Simulation summary

anatase titanium dioxide (#141), (110) face, 6.7 Å thick film by PBEsol => surface energy σ 1.38 J/m²; vs observed: TiO2 (anatase, I41/amd): mean surface energy = 0.7 J/m²
SrFI (P4/nmm), sheet, 2 layers by r2SCAN+D4+SOC => orientationally averaged effective hole mass (harmonic average) 0.662 m_0
Sc5AlN6 (P2/m), Ti substituting for Sc (site 2 of 3), 1 in 10 by PBEsol => length of lattice vector a 5.378 angstrom, unit-cell edge length b 3.101 angstrom, unit-cell parameter c 7.598 angstrom, average distance from the impurity site to the 6 nearest atoms 2.157 angstrom, volume change per atom -1.761 %
MoSiC2 (R3m), neutral C vacancy (4-fold site), 28-atom cell by PBEsol (remark: doubtful: the average over energy may be far from the value at the Fermi level itself, and can even change the other way) => density of electronic states g(E) within roughly 0.4 eV on either side of the Fermi level 0.431 states/eV per atom
NbFeP (#216), Te atom occupying a P lattice site, dopant: Te, 25% by r²SCAN => length of lattice vector a 5.637 angstrom, average distance from the impurity site to the 4 nearest atoms 2.495 angstrom, volume change per atom 6.097 %
C11b niobium disilicide (#139), (001) face, 12.3 Å thick film by PBE (remark: doubtful: it includes the strain energy of another functional's geometry) => surface energy σ 1.78 J/m²
gallium, (010)-oriented film, thickness ≈ 12 Å, As substituted for the outermost Ga by PBE => density of electronic states g(E) within roughly 0.2 eV on either side of the Fermi level 0.392 states/eV per atom
SnSi2CGe2 (#156), neutral vacant Si site (next to 4 Ge), 24 atoms per supercell by PBEsol => average nearest-neighbor outward relaxation at the defect site -0.405 angstrom, largest atomic shift in the host crystal 0.427 angstrom
3R-indium monoselenide, 2D sheet, 2L by PBE+D3(BJ) => valence band maximum below the vacuum level 5.64 eV
tellurium (#152), (0001) face, 6.0 Å thick film by LDA => valence band maximum below the vacuum level 5.72 eV; vs observed: Te (P3121): ionisation energy = 4.9 eV (sum of gap and electron affinity)
Ba4BiAs (Cmcm) by LDA => calculated band-gap energy 0.00 eV
Zr2TiSnN4Cl4 (#42), Hf atom occupying a Zr lattice site, on 1 of 6 sublattice sites by PET-OMat-S (machine-learned potential) (remark: doubtful: it includes the strain energy of another functional's geometry) => ΔE_sub -0.21 eV
ordered Mg0.25Zn0.75O (#156), Ga atom occupying a Zn lattice site (site 2 of 3), doped at 1 in 12, biaxially strained by -2% in the (0001) plane by PET-OMat-S+D3(BJ) (machine-learned potential) => ΔE_sub -0.07 eV
TiPtSi2, (010)-oriented film, roughly 13 angstroms thick, using the ordered phase's crystallographic axes, outermost platinum atoms replaced by iridium by PBE => WF 4.72 eV
InAlNSb (R3m), (11-20) surface, 5.8 Å film by LDA => surface energy σ 0.59 J/m²
fcc ruthenium, (111) face, 6.5 Å thick film by PBE => WF 5.12 eV; vs observed: Ru (hcp, P63/mmc): work function = 4.71 eV (298 K)
AuPdSn2 (#164), (11-20) face, 8.5 Å thick film by PBE => mean NN distance 2.747 angstrom, distance between the top and bottom atomic planes of the slab 6.382 angstrom, shortest interatomic contact 2.687 angstrom
molybdenum mononitride (#139), (110) face, 4.0 Å thick film by PBEsol => WF 3.68 eV; vs observed: MoN (phase not stated): work function = 5.33 eV (capacitor top electrode material)
cubic boron phosphide, neutral vacant B site, 54 atoms per supercell by PBE => average nearest-neighbor outward relaxation at the defect site 0.013 angstrom, largest atomic shift in the host crystal 0.013 angstrom
vacancy-ordered double perovskite Rb2TeCl6 (Fm-3m), neutral Te vacancy, 36-atom cell, from the pure elements by TPSS (remark: doubtful: it includes the strain energy of another functional's geometry) => defect formation enthalpy ΔHf 6.54 eV
MnFe6 (#12) by MEAM (force field) => atomic volume 11.9 Å³ per atom
B2 rhodium aluminide, (110) face, 8.5 Å thick film by PBEsol => WF 4.77 eV
TiRuSi (#62), (001) face, 7.2 Å thick film by r²SCAN => density of electronic states g(E) within roughly 0.2 eV on either side of the Fermi level 1.005 states/eV per atom
NaKH2 (P4/mmm) by MACE-MPA-0 (machine-learned potential) => bulk modulus B 20 GPa
Th4Al7Zn (#35), small pair separation by r²SCAN => minimum Zn–Zn separation 2.828 angstrom
VTaO4 (#65), (100) face, 9.8 Å thick film by PBEsol => mean NN distance 1.916 angstrom, distance between the top and bottom atomic planes of the slab 8.904 angstrom, shortest interatomic contact 1.788 angstrom
AlN (Fm-3m), (001) surface, 6.1 Å film by PBEsol => electron affinity χ 1.70 eV; vs observed: AlN (wurtzite, P63mc): electron affinity = 1.9 eV (298 K)
FeNiB (#69) by PBEsol => density of electronic states g(E) within roughly 0.2 eV on either side of the Fermi level 0.844 states/eV per atom, electron spin polarization in an energy window around EF -6.73 %, maximum site-projected spin moment 1.616 μ_B
NaLiGa2Te4 (#82), (100) face, 13.5 Å thick film by r²SCAN (remark: doubtful: it includes the strain energy of another functional's geometry) => surface energy σ 0.35 J/m²
Zr2TiPtSi4 (#6), Zn atom occupying a Si lattice site (next to 2 Si, 2 Ti and 3 Zr), dopant: Zn, 25% by WC => density of electronic states g(E) within roughly 0.4 eV on either side of the Fermi level 0.474 states/eV per atom
InGaMgO4 (#160), Cd atom occupying an In lattice site, on 1 of 4 sublattice sites by r²SCAN => ΔE_sub 3.22 eV
GeSiCSn (#156) by PBE+rVV10L (remark: doubtful: it includes the strain energy of another functional's geometry) => formation enthalpy 0.38 eV per atom